Computed values

zircon-type ZrSiO4, vacant zirconium site, net spin 2 μB at charge +2 and 1 μB at charge +1 by DD-r²SCAN (remark: such values missed their lab check) → vertical emission energy for radiative electron capture at charge state +2 4.68 eV, vertical optical ionization energy, electron to the conduction band, initial charge state +1 7.51 eV, Eem for hole capture at q = +1 (vertical, if radiative) 0.17 eV, optical ionization energy (vertical) for hole detrapping from charge +2 3.00 eV
baddeleyite-type HfO2, nitrogen interstitial paired with titanium replacing hafnium, net spin 0 μB at charge -1 and 1 μB at charge -2, in a metastable form at charge -2 by r2SCAN meta-GGA (remark: one charge is never the lowest (negative U); the host also self-traps holes; such energies were too low in their lab check) → Eem for hole capture at q = -2 (vertical, if radiative) 2.73 eV
monoclinic ZrO2 (space group P21/c), As on O's site, on the O site with 3 Zr neighbours at a mean 2.09 Å, net spin 0 μB at charge +1 and 1 μB at charge 0, in a metastable form at charge +1 by HSE06 hybrid DFT (remark: it has rearranged away from the named sites; one charge is never the lowest (negative U); such energies were too low in their lab check) → vertical emission energy for radiative electron capture at charge state +1 0.10 eV, vertical optical ionization energy, electron to the conduction band, initial charge state 0 3.29 eV
sphalerite ZnSe, germanium replacing zinc, net spin 1 μB at charge +1 and 0 μB at charge 0 by r2SCAN meta-GGA (remark: such energies were too low in their lab check) → vertical emission energy for radiative electron capture at charge state +1 0.54 eV, vertical optical ionization energy, electron to the conduction band, initial charge state 0 1.31 eV, Eem for hole capture at q = 0 (vertical, if radiative) 0.56 eV, optical ionization energy (vertical) for hole detrapping from charge +1 1.33 eV
β-Si3N4 (space group P63/m), vacancy of N next to interstitial H, on the N site with 3 Si neighbours at a mean 1.73 Å, net spin 0 μB at charge 0 and 1 μB at charge -1, in a metastable form at charge -1 by HISS (remark: one charge is never the lowest (negative U); such values missed their lab check) → vertical emission energy for radiative electron capture at charge state 0 0.33 eV, vertical optical ionization energy, electron to the conduction band, initial charge state -1 2.17 eV, Eem for hole capture at q = -1 (vertical, if radiative) 4.46 eV, optical ionization energy (vertical) for hole detrapping from charge 0 6.29 eV
A-La2O3, carbon replacing lanthanum, net spin 1 μB at charge -4 and 0 μB at charge -5 by HISS (remark: the same atoms are lower as another defect; an unsure charge correction; the host also self-traps holes; such values missed their lab check) → Eem for hole capture at q = -5 (vertical, if radiative) 3.95 eV
wurtzite GaN (space group P63mc), Be on Ga's site next to a vacancy of Ga, net spin 2 μB at charge 0 and 3 μB at charge -1 by DD-r²SCAN (remark: the same atoms are lower as another defect; may be a broken-symmetry spin state; the spin is unsure; such values missed their lab check) → vertical emission energy for radiative electron capture at charge state 0 1.84 eV, vertical optical ionization energy, electron to the conduction band, initial charge state -1 2.95 eV, Eem for hole capture at q = -1 (vertical, if radiative) 0.74 eV, optical ionization energy (vertical) for hole detrapping from charge 0 1.85 eV
rutile TiO2 (space group P4_2/mnm, #136), rhenium replacing titanium, net spin 0 μB at charge +3 and 1 μB at charge +2 by HISS (remark: depends on the cell's size; such values missed their lab check) → vertical emission energy for radiative electron capture at charge state +3 0.99 eV, vertical optical ionization energy, electron to the conduction band, initial charge state +2 3.17 eV
MgO (space group Fm-3m), C on O's site, net spin 1 μB at charge -1 and 0 μB at charge -2 by r2SCAN meta-GGA (remark: such energies were too low in their lab check) → vertical emission energy for radiative electron capture at charge state -1 0.34 eV, vertical optical ionization energy, electron to the conduction band, initial charge state -2 2.58 eV, Eem for hole capture at q = -2 (vertical, if radiative) 3.11 eV, optical ionization energy (vertical) for hole detrapping from charge -1 5.35 eV
bixbyite In2O3 (space group Ia-3), Os on In's site, on the In site with 6 O neighbours at a mean 2.18 Å, net spin 3 μB at charge +2 and 2 μB at charge +1 by HISS (remark: the host also self-traps holes; such values missed their lab check) → Eem for hole capture at q = +1 (vertical, if radiative) 1.61 eV, optical ionization energy (vertical) for hole detrapping from charge +2 3.34 eV
wurtzite ZnO (space group P6_3mc, #186), bismuth replacing zinc, net spin 1 μB at charge +2 and 0 μB at charge +1 by HSE06 hybrid DFT (remark: such energies were too low in their lab check) → vertical emission energy for radiative electron capture at charge state +2 1.42 eV, optical ionization energy (vertical) for hole detrapping from charge +2 1.12 eV
sphalerite (ZnS), vacant zinc site, net spin 1 μB at charge +1 and 0 μB at charge 0 by r2SCAN meta-GGA (remark: the spin is unsure; one charge would lose its carrier to a band; such energies were too low in their lab check) → vertical emission energy for radiative electron capture at charge state +1 2.59 eV, optical ionization energy (vertical) for hole detrapping from charge +1 0.12 eV
cubic Y2O3 (space group Ia-3, #206), copper replacing yttrium, on the Y site with 6 O neighbours at a mean 2.28 Å, net spin 2 μB at charge 0 and 1 μB at charge -1, in a metastable form at charge 0 by DD-r²SCAN (remark: such values missed their lab check) → vertical emission energy for radiative electron capture at charge state 0 3.53 eV, vertical optical ionization energy, electron to the conduction band, initial charge state -1 6.09 eV
β-Ga2O3, hydrogen interstitial paired with carbon replacing oxygen, on the O site with 3 Ga neighbours at a mean 1.91 Å, net spin 1 μB at charge 0 and 0 μB at charge -1 by HSE06 hybrid DFT (remark: one charge is never the lowest (negative U); the host also self-traps holes; such energies were too low in their lab check) → Eem for hole capture at q = -1 (vertical, if radiative) 1.37 eV, optical ionization energy (vertical) for hole detrapping from charge 0 3.60 eV
α-Al2O3, oxygen divacancy, net spin 1 μB at charge +3 and 0 μB at charge +2 by DD-r²SCAN (remark: one charge is never the lowest (negative U); a lower electronic state was found; the pair isn't bound at some charges; such values missed their lab check) → vertical emission energy for radiative electron capture at charge state +3 4.83 eV, vertical optical ionization energy, electron to the conduction band, initial charge state +2 7.71 eV, Eem for hole capture at q = +2 (vertical, if radiative) 2.44 eV, optical ionization energy (vertical) for hole detrapping from charge +3 5.32 eV
ZrHfO4 (space group Pc, #7), vacant oxygen site paired with yttrium replacing zirconium, on the O site with 1 Hf + 2 Zr neighbours at a mean 2.11 Å, net spin 0 μB at charge -1 and 1 μB at charge -2, in a metastable form at charge -1 by r2SCAN meta-GGA (remark: one charge is never the lowest (negative U); the pair isn't bound at some charges; the host also self-traps holes; such energies were too low in their lab check) → Eem for hole capture at q = -2 (vertical, if radiative) 3.66 eV